Computed values

At the DFT-r2SCAN level, amorphous HfO$_2$ with an AlHf overlayer (remark: a learned potential made the glass) shows a vacuum work function of the electrode cleaved from the insulator of 3.764 eV and an unrelaxed work of separation of 2.797 J/m2.